DFT results

Mg3Ni5O8 in R-3m; LDA+U (remark: not the ground state); maximum spin magnetic moment on a single atom 1.721 Bohr magnetons
NpB6 (neptunium hexaboride) in P4/mmm; GGA-PBEsol; maximum spin magnetic moment on a single atom 3.607 Bohr magnetons
CuF3 (copper(III) fluoride) in P6_322, neutral Cu monovacancy, periodic cell with 24 atoms; r²SCAN (remark: doubtful); maximum spin magnetic moment on a single atom 1.113 Bohr magnetons
ilmenite nickel(II) titanate in R-3; r²SCAN (remark: not the ground state); maximum spin magnetic moment on a single atom 1.627 Bohr magnetons; vs measured: ordered moment = 2.2 μB (trigonal, for Ni, 4.2 K)
FeCu4Se4 in I-42m; HSE; maximum spin magnetic moment on a single atom 3.564 Bohr magnetons
Na3ErCl6 in P2_1/c; GGA-PBEsol; maximum spin magnetic moment on a single atom 2.842 Bohr magnetons
ErH3O3 in P63/m, (0001) surface, 5.2 Å film; r²SCAN (remark: not the ground state); maximum spin magnetic moment on a single atom 2.961 Bohr magnetons
Ca3CoRhO6 in R-3c; HSE; maximum spin magnetic moment on a single atom 3.090 Bohr magnetons; vs measured: ordered moment = 3.7 μB (for Co, along c, ordered trigonal prismatic Co site, neutron diffraction)
Rb2Ni3S4(110) in Fmmm, 7.5 Å thick film; r²SCAN+rVV10; maximum spin magnetic moment on a single atom 0.680 Bohr magnetons
CaIn2SnO6 in R3, neutral In monovacancy (site 1 of 2), periodic cell with 30 atoms; PBEsol+SOC (remark: doubtful: the cell, or its vacuum, may be too small for this result); maximum spin magnetic moment on a single atom 0.770 Bohr magnetons
Fr2NaFeCl6(110) in Fm-3m, 14.6 Å thick film; HSE; maximum spin magnetic moment on a single atom 4.192 Bohr magnetons
Fe4Co3(0001) in R-3m, 17.0 Å thick film; HSEsol; maximum spin magnetic moment on a single atom 3.414 Bohr magnetons